Calculated properties

## YScAl2N4 [C2/m], (001) biaxial strain, ε_∥ = +4.5%, ε_⊥ = 0
HSE06 results
calculated lowest direct bandgap: 2.740 eV